Simulation summary

crystal & space group & theory & remark & energy of mixing from Nb2C and Ta2C in the P-31m structure [meV/atom] \\
\hline
TaNb5C3 & Cm & LDA & doubtful: it includes the strain energy of another functional's geometry & -0.637 \\